Computed values

Calculations on the band of the bend of NH bonded to Hf and Si (one mode per cell) at the reacting site after the step N-Hf(NH2)(NEtMe)2* + NH3 → N-Hf(NH2)2(NEtMe)* + HNEtMe (earlier: Hf(NEtMe)4 binds at N-H and loses NEtMe as HNEtMe, then NH3 replaces the grafted group's NEtMe with NH2, releasing HNEtMe) on (0001) face of beta-Si₃N₄ carrying 6.0 NH₂ sites and 6.0 NH sites per nm² (1.5 nm² cell) with GGA-PBEsol (remark: not checked against measurements; the product may have lower forms; rough, from few k-points) yield an IR intensity per cell summed over both in-plane directions of 200 km/mol.

Calculations on the band of the Si-O stretch of OH bonded to Si (mixed with the motion of the slab's own bonds; the higher in wavenumber of 2 such; one mode per cell) at the reacting site before the step O-HfCl3* + H2O2 → O-HfCl2(OOH)* + HCl (earlier: HfCl4 binds at O-H and loses Cl as HCl) on OH-terminated α-cristobalite SiO₂(101) with 4.9 single Si-OH groups per nm² (1.6 nm² cell) with HSE06-D3(BJ) (remark: not checked against measurements) yield an out-of-plane IR intensity per cell of 8.7 km/mol.

With GGA-PBEsol, we obtain for the band of the in-plane vibration of H bonded to three Ru (the higher in wavenumber of 2 such; one mode per cell) at the reacting site after the step RuCp2 → C10H9Ru* + H* (RuCp2 dissociates at a C-H bond of a ring) on ruthenium(0001) carrying a quarter monolayer of oxygen in hcp hollows, (2×2) (1.0 nm² cell) (remark: not checked against measurements; the product may have lower forms) an out-of-plane IR intensity per cell of 0.1 km/mol.

With GGA-PBEsol, we obtain for the band of the bend of OH bonded to Hf (one mode per cell) at the reacting site before the step O-H* + MoOCl4 → O-MoOCl3* + HCl on hydroxyl-terminated monoclinic HfO₂(1̄11) with 2.3 terminal and 2.3 bridged OH per nm² (1.3 nm² cell) (remark: not checked against measurements; other bonds also changed, which the equation doesn't show) an out-of-plane IR intensity per cell of 16 km/mol.

With rev-vdW-DF2, we obtain for the band of the rock of CH3 bonded to N (mixed with the antisymmetric deformation of CH3 bonded to N; the highest in wavenumber of 3 such; 3 modes per cell) at the reacting site after the step S-H* + Hf(NMe2)4 → S-Hf(NMe2)3* + HNMe2 on Ge(100)-(2×1), with one SH and one H on each dimer, and every SH on the same side of the row (1.3 nm² cell) (remark: not checked against measurements; the product may have lower forms) an out-of-plane IR intensity per cell of 15 km/mol.

Calculations on the band of the wag of CH2 bonded to C and Ir (one mode per cell) at the reacting site after the step Pt(MeCp)Me3 → C9H15Pt* + H* (Pt(MeCp)Me3 dissociates at a C-H bond of the ring's methyl) on bare Ir(111) (1.0 nm² cell) with r2SCAN+rVV10 (remark: not checked against measurements; the product may have lower forms) yield an out-of-plane IR intensity per cell of 1.5 km/mol.

Calculations on the band of the Si-O stretch of OH bonded to Si (mixed with the motion of the slab's own bonds; bend of OH bonded to Si; 7 modes per cell) at the reacting site after the step O-H* + MoO2Cl2 → O-MoO2Cl* + HCl on 4H-SiC(0001) with 1 ML of OH atop the surface Si atoms (1.0 nm² cell) with rev-vdW-DF2 (remark: not checked against measurements; an idealized termination; the product may have lower forms) yield an out-of-plane IR intensity per cell of 60 km/mol.

Calculations on the band of the antisymmetric Si-C stretch of CH3 bonded to Si (mixed with the rock of CH3 bonded to Si; one mode per cell) at the reacting site after the step O-H* + SiMe3(NMe2) → O-SiMe3* + HNMe2 on hydroxylated monoclinic ZrO2(001), with 7.5 bridging OH per nm² (1.1 nm² cell) with GGA-PBEsol (remark: not checked against measurements; the product may have lower forms) yield an out-of-plane IR intensity per cell of 0.4 km/mol.